We ran B3LYP-D4/C-PCM with 12 explicit outer waters on aqueous [Sn(H3SiO4)2(H2O)2] (seesaw, singlet, ligand bound by 2 O, protonated at O ×6; ligand, in any protonation state: silicate) and found that its mean Sn–O_ligand bond distance is 2.120 Å, its mean bond length ⟨Sn–Ow⟩ is 2.599 Å, its number of solute–H···OH₂ hydrogen bonds to the outer waters is 7 and its total number of HBs accepted from the outer solvating waters is 5.